Simulation summary

Task: estimate the a collision-limit estimate on ωB97M(2)//PBE0-D3(BJ) result for the gas-phase reaction MgCp(NHtBu) → MgCp + NHtBu (remark: not checked against measurements).
Answer: log10 k<sub>∞</sub> (s⁻¹), upper bound, 200 °C -16.4, log10 k<sub>∞</sub> (s⁻¹), upper bound, 300 °C -10.2 and log10 k<sub>∞</sub> (s⁻¹), upper bound, 400 °C -5.9

Q: What does a collision-limit estimate on PBE0-D3(BJ) give for the gas-phase reaction Ir(MeCp)(chd) → Ir(MeCp) + chd (chd: 1,3-cyclohexadiene) (remark: not checked against measurements)?
A: The log10 k<sub>∞</sub> (s⁻¹), upper bound, 200 °C is -30.2, the log10 k<sub>∞</sub> (s⁻¹), upper bound, 300 °C is -21.2 and the log10 k<sub>∞</sub> (s⁻¹), upper bound, 400 °C is -14.9.

Q: What does a collision-limit estimate on PBE0-D3(BJ) give for the gas-phase reaction ScCl3(NMe3) → ScCl3 + NMe3 (remark: not checked against measurements)?
A: The log10 k<sub>∞</sub> (s⁻¹), upper bound, 200 °C is -0.7, the log10 k<sub>∞</sub> (s⁻¹), upper bound, 300 °C is 2.7 and the log10 k<sub>∞</sub> (s⁻¹), upper bound, 400 °C is 5.0.

Task: estimate the a collision-limit estimate on r²SCAN-D4//PBE0-D3(BJ) result for the gas-phase reaction PMe2Cl → PMe2 + Cl (remark: not checked against measurements).
Answer: log10 k<sub>∞</sub> (s⁻¹), upper bound, 200 °C -21.5, log10 k<sub>∞</sub> (s⁻¹), upper bound, 300 °C -14.8 and log10 k<sub>∞</sub> (s⁻¹), upper bound, 400 °C -10.1

Task: estimate the a collision-limit estimate on ωB97M(2)//PBE0-D3(BJ) result for the gas-phase reaction ZnMe2 → ZnMe + Me (remark: not checked against measurements).
Answer: log10 k<sub>∞</sub> (s⁻¹), upper bound, 200 °C -17.1, log10 k<sub>∞</sub> (s⁻¹), upper bound, 300 °C -11.0 and log10 k<sub>∞</sub> (s⁻¹), upper bound, 400 °C -6.8

Task: estimate the a collision-limit estimate on ωB97M(2)//PBE0-D3(BJ) result for the gas-phase reaction WO2I2 → WOI2 + O (remark: not checked against measurements).
Answer: log10 k<sub>∞</sub> (s⁻¹), upper bound, 200 °C -57.6, log10 k<sub>∞</sub> (s⁻¹), upper bound, 300 °C -44.4 and log10 k<sub>∞</sub> (s⁻¹), upper bound, 400 °C -35.2

Task: estimate the a collision-limit estimate on CCSD(T)//PBE0-D3(BJ) result for the gas-phase reaction MoPhF5 → MoF5 + Ph (remark: not checked against measurements).
Answer: log10 k<sub>∞</sub> (s⁻¹), upper bound, 200 °C 3.2, log10 k<sub>∞</sub> (s⁻¹), upper bound, 300 °C 6.1 and log10 k<sub>∞</sub> (s⁻¹), upper bound, 400 °C 8.1

Task: estimate the a collision-limit estimate on ωB97M(2)//PBE0-D3(BJ) result for the gas-phase reaction Cu(hfac)(N2) → Cu(hfac) + N2 (hfac: hexafluoroacetylacetonato) (remark: not checked against measurements).
Answer: log10 k<sub>∞</sub> (s⁻¹), upper bound, 200 °C 6.8, log10 k<sub>∞</sub> (s⁻¹), upper bound, 300 °C 8.6 and log10 k<sub>∞</sub> (s⁻¹), upper bound, 400 °C 9.9

Task: estimate the a collision-limit estimate on ωB97M-V//PBE0-D3(BJ) result for the gas-phase reaction WCl5(OtBu) → WCl5 + OtBu (remark: not checked against measurements; unsure, as CCSD(T) disagrees; spin-orbit coupling is treated only roughly).
Answer: log10 k<sub>∞</sub> (s⁻¹), upper bound, 200 °C -9.3, log10 k<sub>∞</sub> (s⁻¹), upper bound, 300 °C -4.3 and log10 k<sub>∞</sub> (s⁻¹), upper bound, 400 °C -0.7

Task: estimate the a collision-limit estimate on PBE0-D3(BJ) result for the gas-phase reaction CuI → Cu + I (remark: not checked against measurements).
Answer: log10 k<sub>∞</sub> (s⁻¹), upper bound, 200 °C -14.9, log10 k<sub>∞</sub> (s⁻¹), upper bound, 300 °C -9.8 and log10 k<sub>∞</sub> (s⁻¹), upper bound, 400 °C -6.2

Q: What does a collision-limit estimate on CCSD(T)//PBE0-D3(BJ) give for the gas-phase reaction HfCl3(NMe2) → HfCl2(NMe2) + Cl (remark: not checked against measurements)?
A: The log10 k<sub>∞</sub> (s⁻¹), upper bound, 200 °C is -39.4, the log10 k<sub>∞</sub> (s⁻¹), upper bound, 300 °C is -29.7 and the log10 k<sub>∞</sub> (s⁻¹), upper bound, 400 °C is -22.8.

Q: What does a collision-limit estimate on ωB97M(2)//PBE0-D3(BJ) give for the gas-phase reaction ZrF4(NH3) → ZrF4 + NH3 (remark: not checked against measurements)?
A: The log10 k<sub>∞</sub> (s⁻¹), upper bound, 200 °C is 6.3, the log10 k<sub>∞</sub> (s⁻¹), upper bound, 300 °C is 8.1 and the log10 k<sub>∞</sub> (s⁻¹), upper bound, 400 °C is 9.4.

Task: estimate the a collision-limit estimate on ωB97M(2)//PBE0-D3(BJ) result for the gas-phase reaction [InPh3]2 → 2 InPh3 (remark: not checked against measurements).
Answer: log10 k<sub>∞</sub> (s⁻¹), upper bound, 200 °C 8.4, log10 k<sub>∞</sub> (s⁻¹), upper bound, 300 °C 10.4 and log10 k<sub>∞</sub> (s⁻¹), upper bound, 400 °C 11.8

Q: What does a collision-limit estimate on r²SCAN-D4//PBE0-D3(BJ) give for the gas-phase reaction Ta(NEt)(OH)3 → Ta(NEt)(OH)2 + OH (remark: not checked against measurements)?
A: The log10 k<sub>∞</sub> (s⁻¹), upper bound, 200 °C is -38.0, the log10 k<sub>∞</sub> (s⁻¹), upper bound, 300 °C is -28.2 and the log10 k<sub>∞</sub> (s⁻¹), upper bound, 400 °C is -21.3.

Q: What does a collision-limit estimate on ωB97M(2)//PBE0-D3(BJ) give for the gas-phase reaction [InCl2(NEtMe)]2 → 2 InCl2(NEtMe) (remark: not checked against measurements)?
A: The log10 k<sub>∞</sub> (s⁻¹), upper bound, 200 °C is -7.4, the log10 k<sub>∞</sub> (s⁻¹), upper bound, 300 °C is -2.5 and the log10 k<sub>∞</sub> (s⁻¹), upper bound, 400 °C is 0.9.

Q: What does a collision-limit estimate on ωB97M-V//PBE0-D3(BJ) give for the gas-phase reaction ReO3Cl → ReO3 + Cl (remark: not checked against measurements)?
A: The log10 k<sub>∞</sub> (s⁻¹), upper bound, 200 °C is -26.2, the log10 k<sub>∞</sub> (s⁻¹), upper bound, 300 °C is -18.6 and the log10 k<sub>∞</sub> (s⁻¹), upper bound, 400 °C is -13.3.

Q: What does a collision-limit estimate on r²SCAN-D4//PBE0-D3(BJ) give for the gas-phase reaction Y(OEt)3 → Y(OEt)2 + OEt (remark: not checked against measurements)?
A: The log10 k<sub>∞</sub> (s⁻¹), upper bound, 200 °C is -29.1, the log10 k<sub>∞</sub> (s⁻¹), upper bound, 300 °C is -20.7 and the log10 k<sub>∞</sub> (s⁻¹), upper bound, 400 °C is -14.9.

Task: estimate the a collision-limit estimate on ωB97M(2)//PBE0-D3(BJ) result for the gas-phase reaction B(NMe2)2 → B(NMe2) + NMe2 (remark: not checked against measurements).
Answer: log10 k<sub>∞</sub> (s⁻¹), upper bound, 200 °C -16.7, log10 k<sub>∞</sub> (s⁻¹), upper bound, 300 °C -10.5 and log10 k<sub>∞</sub> (s⁻¹), upper bound, 400 °C -6.1

Task: estimate the a collision-limit estimate on ωB97M-V//PBE0-D3(BJ) result for the gas-phase reaction InCl2(NMe2) → InCl(NMe2) + Cl (remark: not checked against measurements).
Answer: log10 k<sub>∞</sub> (s⁻¹), upper bound, 200 °C -22.3, log10 k<sub>∞</sub> (s⁻¹), upper bound, 300 °C -15.2 and log10 k<sub>∞</sub> (s⁻¹), upper bound, 400 °C -10.2

Q: What does a collision-limit estimate on PBE0-D3(BJ) give for the gas-phase reaction MnI → Mn + I (remark: not checked against measurements)?
A: The log10 k<sub>∞</sub> (s⁻¹), upper bound, 200 °C is -12.8, the log10 k<sub>∞</sub> (s⁻¹), upper bound, 300 °C is -8.1 and the log10 k<sub>∞</sub> (s⁻¹), upper bound, 400 °C is -4.9.

Task: estimate the a collision-limit estimate on ωB97M-V//PBE0-D3(BJ) result for the gas-phase reaction AlCl3(NH2Me) → AlCl3 + MeNH2 (remark: not checked against measurements).
Answer: log10 k<sub>∞</sub> (s⁻¹), upper bound, 200 °C -1.0, log10 k<sub>∞</sub> (s⁻¹), upper bound, 300 °C 2.3 and log10 k<sub>∞</sub> (s⁻¹), upper bound, 400 °C 4.6

Q: What does a collision-limit estimate on ωB97M(2)//PBE0-D3(BJ) give for the gas-phase reaction GeCl3(NHMe) → GeCl3 + NHMe (remark: not checked against measurements)?
A: The log10 k<sub>∞</sub> (s⁻¹), upper bound, 200 °C is -18.1, the log10 k<sub>∞</sub> (s⁻¹), upper bound, 300 °C is -11.6 and the log10 k<sub>∞</sub> (s⁻¹), upper bound, 400 °C is -7.1.

Task: estimate the a collision-limit estimate on CCSD(T)//PBE0-D3(BJ) result for the gas-phase reaction NbCl5(thf) → NbCl5 + THF (thf: tetrahydrofuran) (remark: not checked against measurements).
Answer: log10 k<sub>∞</sub> (s⁻¹), upper bound, 200 °C 7.9, log10 k<sub>∞</sub> (s⁻¹), upper bound, 300 °C 9.8 and log10 k<sub>∞</sub> (s⁻¹), upper bound, 400 °C 11.0

Q: What does a collision-limit estimate on CCSD(T)//PBE0-D3(BJ) give for the gas-phase reaction SnHMe3 → SnHMe2 + Me (remark: not checked against measurements)?
A: The log10 k<sub>∞</sub> (s⁻¹), upper bound, 200 °C is -13.7, the log10 k<sub>∞</sub> (s⁻¹), upper bound, 300 °C is -8.1 and the log10 k<sub>∞</sub> (s⁻¹), upper bound, 400 °C is -4.1.